Calculated properties

When Fe₃NiB₂ [Fmm2] is calculated with PBEsol, the formation energy is -0.34 eV/atom. When Cu₅NiSn₂ [Amm2] is calculated with PBEsol, the formation energy is -0.06 eV/atom. When Pt2Co3Si10 [R-3m] is calculated with PBEsol, the formation energy is -0.55 eV/atom. When InBPSb [R3m] is calculated with r2SCAN, the formation energy is 0.03 eV/atom. When Sc5GaN6 [C2/m] is calculated with PBEsol, the formation energy is -1.72 eV/atom. We ran PBE on MgZn5O6 [R3] (remark: doubtful: it includes the strain energy of another functional's geometry) and found that its formation energy is -1.61 eV/atom. We ran LDA on Cd₂Si₂Sb₃I₃ [Cm] and found that its formation energy is -0.17 eV/atom. We ran PBEsol on Ni₄Bi₃Sb [P3̄m1] (P-3m1 order with 50% unlike pairs) and found that its formation energy is -0.12 eV/atom.